DFT results

Within r²SCAN, an O atom (bonded to 3 In and 1 Zn; 2.37 Å from the defect) at an O vacancy with one H 3.4 Å away (charge -1; as H on metal; the missing O was bonded to 2 In, 1 Ga and 1 Zn; the metals nearest to the vacant site are In at 1.9 Å, In at 1.9 Å, In at 2.5 Å, Zn at 2.5 Å and Ga at 3.3 Å) in a-InGaZnO (In:Ga:Zn = 3:1:1) (remark: not checked against measurements; a learned potential made the glass; metals trap two of the electrons, and in HSE06 such forms are almost never as stable as charge +1; without the cell's charged background, about 0.2 eV higher per unit of positive charge; with the core hole its sign may differ) is found to have a ΔEB(O 1s, initial state) with respect to the pristine-film O average of -0.55 eV and an initial-state oxygen 1s core-electron binding energy minus that of the same atom without the defect of -0.44 eV.
An O atom (bonded to 1 In and 3 Zn; 2.78 Å from the defect) at an O vacancy (charge 0; the missing O was bonded to 1 Ga and 2 Zn; nearest metals Zn at 1.6 Å, Ga at 1.6 Å, Zn at 2.1 Å, Zn at 3.3 Å and Ga at 3.3 Å) in a-InGaZnO (In:Ga:Zn = 1:1:2) was studied in r²SCAN (remark: not checked against measurements; a learned potential made the glass; includes a lasting rearrangement of the glass; with the core hole its sign may differ), where its ΔEB(O 1s, initial state) with respect to the pristine-film O average equals 0.12 eV and its initial-state oxygen 1s core-electron binding energy minus that of the same atom without the defect equals 0.19 eV.
An O atom (bonded to 4 Zn; 3.87 Å from the defect) at an O vacancy (charge 0; the missing O was bonded to 1 Ga and 3 Zn; nearest metals Zn at 1.5 Å, Ga at 1.7 Å, Zn at 2.2 Å, Zn at 2.2 Å and Zn at 3.3 Å) in Ga-Zn-O in the amorphous phase (Ga:Zn at. ratio 1:2) was studied in r²SCAN (remark: not checked against measurements; a learned potential made the glass; with the core hole its sign may differ), where its ΔEB(O 1s, initial state) with respect to the pristine-film O average equals -0.50 eV and its initial-state oxygen 1s core-electron binding energy minus that of the same atom without the defect equals -0.03 eV.
Within r²SCAN, an O atom (bonded to 3 Ga; 3.83 Å from the defect) at interstitial H (charge -1; as H on metal; nearest metals Zn at 1.6 Å, Zn at 1.7 Å, Zn at 2.8 Å, Ga at 3.0 Å and Zn at 3.1 Å) in Ga-Zn-O in the amorphous phase (Ga:Zn at. ratio 2:1) (remark: not checked against measurements; a learned potential made the glass; usually not the lowest form at this charge; without the cell's charged background, about 0.2 eV higher per unit of positive charge; with the core hole its sign may differ) is found to have a ΔEB(O 1s, initial state) with respect to the pristine-film O average of 0.43 eV and an initial-state oxygen 1s core-electron binding energy minus that of the same atom without the defect of -0.04 eV.
An O atom (bonded to 3 Ga; 3.18 Å from the defect) at interstitial H (charge +1; as a hydroxyl; nearest metals Ga at 2.4 Å, Ga at 2.4 Å, Ga at 2.8 Å, Zn at 2.9 Å and Ga at 3.0 Å) in a-InGaZnO (In:Ga:Zn = 1:4:1) was studied in r²SCAN (remark: not checked against measurements; a learned potential made the glass; without the cell's charged background, about 0.2 eV higher per unit of positive charge; with the core hole its sign may differ), where its ΔEB(O 1s, initial state) with respect to the pristine-film O average equals 0.56 eV and its initial-state oxygen 1s core-electron binding energy minus that of the same atom without the defect equals -0.12 eV.
An O atom (bonded to 2 Ga and 1 Zn; 3.88 Å from the defect) at interstitial H (charge +1; as a hydroxyl; nearest metals Zn at 2.5 Å, Zn at 2.6 Å, Zn at 2.6 Å, Zn at 2.7 Å and Zn at 2.7 Å) in amorphous Ga-Zn oxide (Ga:Zn = 1:5) was studied in r²SCAN (remark: not checked against measurements; a learned potential made the glass; includes a lasting rearrangement of the glass; without the cell's charged background, about 0.2 eV higher per unit of positive charge; with the core hole its sign may differ), where its ΔEB(O 1s, initial state) with respect to the pristine-film O average equals 0.31 eV and its initial-state oxygen 1s core-electron binding energy minus that of the same atom without the defect equals 0.02 eV.
Within r²SCAN, an O atom (bonded to 2 In and 2 Zn; 3.95 Å from the defect) at interstitial H (charge -1; as a hydroxyl; nearest metals Zn at 2.3 Å, Zn at 2.4 Å, In at 2.4 Å, Zn at 2.5 Å and Ga at 3.3 Å) in amorphous In-Ga-Zn oxide (In:Ga:Zn = 2:1:2) (remark: not checked against measurements; a learned potential made the glass; it may ionize in a larger cell; metals trap two of the electrons, and in HSE06 such forms are almost never as stable as charge +1; without the cell's charged background, about 0.2 eV higher per unit of positive charge; with the core hole its sign may differ) is found to have a ΔEB(O 1s, initial state) with respect to the pristine-film O average of 0.30 eV and an initial-state oxygen 1s core-electron binding energy minus that of the same atom without the defect of 0.18 eV.
An O atom (neighbours Zn at 1.90 Å (which has 4 O), Zn at 1.95 Å (4 O), Zn at 1.96 Å (4 O), In at 2.16 Å (6 O); 2.7 Å from the defect) at an O vacancy holding one H (charge -1; as H on metal; the missing O was bonded to 2 In, 1 Ga and 1 Zn; nearest metals In at 1.8 Å, In at 2.2 Å, Ga at 2.4 Å, Zn at 2.8 Å and Zn at 3.4 Å) in a-InGaZnO (In:Ga:Zn = 2:1:3) was studied in r²SCAN (remark: not checked against measurements; a learned potential made the glass; it may ionize in a larger cell; metals trap two of the electrons, and in HSE06 such forms are almost never as stable as charge +1; includes a lasting rearrangement of the glass; without the cell's charged background, about 0.2 eV higher per unit of positive charge; with the core hole its sign may differ), where its ΔEB(O 1s, initial state) with respect to the pristine-film O average equals 0.10 eV and its initial-state oxygen 1s core-electron binding energy minus that of the same atom without the defect equals -0.40 eV.
An O atom (bonded to 3 Ga; 2.99 Å from the defect) at interstitial H (charge -1; as a hydroxyl; nearest metals Ga at 2.4 Å, Ga at 2.6 Å, Zn at 2.6 Å, Ga at 2.7 Å and Zn at 2.9 Å) in Ga-Zn-O in the amorphous phase (Ga:Zn at. ratio 5:1) was studied in r²SCAN (remark: not checked against measurements; a learned potential made the glass; metals trap two of the electrons; includes a lasting rearrangement of the glass; without the cell's charged background, about 0.2 eV higher per unit of positive charge; with the core hole its sign may differ), where its ΔEB(O 1s, initial state) with respect to the pristine-film O average equals 0.65 eV and its initial-state oxygen 1s core-electron binding energy minus that of the same atom without the defect equals -0.16 eV.
An O atom (bonded to 3 Ga; 3.94 Å from the defect) at an O vacancy holding two H (charge +2; as one H on metal and a hydroxyl; the missing O was bonded to 3 Ga; nearest metals Ga at 1.8 Å, Ga at 1.9 Å, Ga at 2.3 Å, Ga at 3.0 Å and Ga at 3.7 Å) in amorphous Ga2O3 was studied in r²SCAN (remark: not checked against measurements; a learned potential made the glass; without the cell's charged background, about 0.2 eV higher per unit of positive charge; with the core hole its sign may differ), where its ΔEB(O 1s, initial state) with respect to the pristine-film O average equals 0.43 eV and its initial-state oxygen 1s core-electron binding energy minus that of the same atom without the defect equals 0.05 eV.
Within r²SCAN, an O atom (bonded to 2 In and 1 Ga; 2.89 Å from the defect) at interstitial H (charge -1; as H on metal; nearest metals Ga at 1.7 Å, Ga at 2.0 Å, In at 3.1 Å, In at 3.1 Å and In at 3.3 Å) in In-Ga-O in the amorphous phase (In:Ga at. ratio 1:1) (remark: not checked against measurements; a learned potential made the glass; usually not the lowest form at this charge; without the cell's charged background, about 0.2 eV higher per unit of positive charge; with the core hole its sign may differ) is found to have a ΔEB(O 1s, initial state) with respect to the pristine-film O average of 0.18 eV and an initial-state oxygen 1s core-electron binding energy minus that of the same atom without the defect of -0.03 eV.
Within r²SCAN, an O atom (bonded to 1 Ga and 3 Zn; 2.72 Å from the defect) at an O vacancy holding two H (charge 0; as two H on metals; the missing O was bonded to 2 Ga and 1 Zn; nearest metals Ga at 1.7 Å, Ga at 2.0 Å, Zn at 2.4 Å, Zn at 3.0 Å and Zn at 3.3 Å) in amorphous Ga-Zn oxide (Ga:Zn = 1:1) (remark: not checked against measurements; a learned potential made the glass; with the core hole its sign may differ) is found to have a ΔEB(O 1s, initial state) with respect to the pristine-film O average of 0.35 eV and an initial-state oxygen 1s core-electron binding energy minus that of the same atom without the defect of -0.04 eV.
Within r²SCAN, an O atom (bonded to 4 In; 2.83 Å from the defect) at an O vacancy (charge 0; the missing O was bonded to 3 In and 1 Zn; nearest metals In at 1.9 Å, In at 2.2 Å, Zn at 2.5 Å, In at 2.6 Å and Ga at 3.2 Å) in a-InGaZnO (In:Ga:Zn = 4:1:1) (remark: not checked against measurements; a learned potential made the glass; with the core hole its sign may differ) is found to have a ΔEB(O 1s, initial state) with respect to the pristine-film O average of -0.08 eV and an initial-state oxygen 1s core-electron binding energy minus that of the same atom without the defect of 0.10 eV.
An O atom (bonded to 3 In; 2.76 Å from the defect) at an O vacancy with one H 2.6 Å away (charge -1; as H on metal; the missing O was bonded to 3 In; the metals nearest to the vacant site are In at 1.6 Å, In at 2.2 Å, In at 2.5 Å, In at 2.8 Å and Ga at 3.0 Å) in In-Ga-O in the amorphous phase (In:Ga at. ratio 3:1) was studied in r²SCAN (remark: not checked against measurements; a learned potential made the glass; it may ionize in a larger cell; metals trap two of the electrons, and in HSE06 such forms are almost never as stable as charge +1; without the cell's charged background, about 0.2 eV higher per unit of positive charge; with the core hole its sign may differ), where its ΔEB(O 1s, initial state) with respect to the pristine-film O average equals -0.07 eV and its initial-state oxygen 1s core-electron binding energy minus that of the same atom without the defect equals 0.22 eV.
Within r²SCAN, an O atom (bonded to 2 In, 1 Ga and 1 Zn; 2.50 Å from the defect) at interstitial H (charge +1; as a hydroxyl; nearest metals Ga at 2.4 Å, Ga at 2.8 Å, Ga at 2.8 Å, Zn at 2.8 Å and Ga at 2.9 Å) in amorphous In-Ga-Zn oxide (In:Ga:Zn = 1:2:1) (remark: not checked against measurements; a learned potential made the glass; includes a lasting rearrangement of the glass; without the cell's charged background, about 0.2 eV higher per unit of positive charge; with the core hole its sign may differ) is found to have a ΔEB(O 1s, initial state) with respect to the pristine-film O average of -0.45 eV and an initial-state oxygen 1s core-electron binding energy minus that of the same atom without the defect of -0.39 eV.
An O atom (bonded to 4 Ga; 3.81 Å from the defect) at interstitial H (charge +1; as a hydroxyl; nearest metals Ga at 2.4 Å, Ga at 2.5 Å, Ga at 2.6 Å, Ga at 3.0 Å and Ga at 3.4 Å) in In-Ga-O in the amorphous phase (In:Ga at. ratio 1:5) was studied in r²SCAN (remark: not checked against measurements; a learned potential made the glass; without the cell's charged background, about 0.2 eV higher per unit of positive charge; with the core hole its sign may differ), where its ΔEB(O 1s, initial state) with respect to the pristine-film O average equals 1.00 eV and its initial-state oxygen 1s core-electron binding energy minus that of the same atom without the defect equals 0.11 eV.